Simulation summary

When an N atom (in AlClH2N; bonded to 2 H and Al; accepting an H bond from N, donating an H bond to N) of the adsorbed product of the step N-AlMeCl* + NH3 → N-AlCl(NH2)* + CH4 (earlier: AlMe2Cl monomer binds at N-H and loses Me as CH4) on (0001) surface of β-Si3N4 with NH2 and NH coverages of 6.0 and 6.0 nm⁻² (surface concentration Γ = 0.67 nm⁻²) is calculated with r²SCAN+rVV10 (remark: the product may have lower forms), the bond length N-H is 1.01 Å, the bond length N-Al is 1.82 Å, the hydrogen-bond length from H to its acceptor (accepted from N) is 1.93 Å, the hydrogen-bond length from H to its acceptor (donated to N) is 2.05 Å and the height above the adsorbate-free surface's top heavy atom is 0.7 Å.